Calculated properties

Calculations on HgZn2Se3 (Cc) with the RPA on the rivals' mixture (on r²SCAN's orbitals) yield an energy relative to the competing phase assemblage in the random-phase approximation of 14 meV/atom.

With the RPA on the rivals' mixture (on r²SCAN's orbitals), we obtain for Sc4AsS3 (I4/mmm) an energy relative to the competing phase assemblage in the random-phase approximation of 11 meV/atom.

With the RPA on the rivals' mixture (on r²SCAN's orbitals), we obtain for YTa2N4 (Cmcm) an energy relative to the competing phase assemblage in the random-phase approximation of -105 meV/atom.

Calculations on MgCdZn2S4 (I-42m) with the RPA on the rivals' mixture (on r²SCAN's orbitals) yield an energy relative to the competing phase assemblage in the random-phase approximation of 23 meV/atom.

With the RPA on the rivals' mixture (on r²SCAN's orbitals), we obtain for Nb2BN (Cmcm) an energy relative to the competing phase assemblage in the random-phase approximation of 8 meV/atom.

Calculations on TaNbO4 (C2/m) with the RPA on the rivals' mixture (on r²SCAN's orbitals) yield an energy relative to the competing phase assemblage in the random-phase approximation of 64 meV/atom.

Calculations on orthorhombic W2C with the RPA on the rivals' mixture (on r²SCAN's orbitals) yield an energy relative to the competing phase assemblage in the random-phase approximation of 118 meV/atom.

With the RPA on the rivals' mixture (on r²SCAN's orbitals), we obtain for HfZr4N5 (I4/m) an energy relative to the competing phase assemblage in the random-phase approximation of 27 meV/atom.

With the RPA on the rivals' mixture (on r²SCAN's orbitals), we obtain for BaZn2O3 (Cmc21) an energy relative to the competing phase assemblage in the random-phase approximation of 11 meV/atom.

Calculations on Hf3TiO8 (I-42m) with the RPA on the rivals' mixture (on r²SCAN's orbitals) yield an energy relative to the competing phase assemblage in the random-phase approximation of 38 meV/atom.

Calculations on PtSn4 (Ccce) with the RPA on the rivals' mixture (on r²SCAN's orbitals) yield an energy relative to the competing phase assemblage in the random-phase approximation of -35 meV/atom.

Calculations on Sc2GeSe (R-3m) with the RPA on the rivals' mixture (on r²SCAN's orbitals) yield an energy relative to the competing phase assemblage in the random-phase approximation of 5 meV/atom.

Calculations on TaRhP (Pnma) with the RPA on the rivals' mixture (on r²SCAN's orbitals) yield an energy relative to the competing phase assemblage in the random-phase approximation of 23 meV/atom.

Calculations on Mg2CdTeSe2 (Cmc2_1) with the RPA on the rivals' mixture (on r²SCAN's orbitals) yield an energy relative to the competing phase assemblage in the random-phase approximation of 51 meV/atom.

With the RPA on the rivals' mixture (on r²SCAN's orbitals), we obtain for TbWC2 (Pnma) an energy relative to the competing phase assemblage in the random-phase approximation of 6 meV/atom.

With the RPA on the rivals' mixture (on r²SCAN's orbitals), we obtain for MgZn3Se4 (I-42m) an energy relative to the competing phase assemblage in the random-phase approximation of 7 meV/atom.